First-principles data

r2SCAN run on CsZnAs (C2/m), (010) surface, 4.2 Å film finished: surface energy = 0.52 J/m2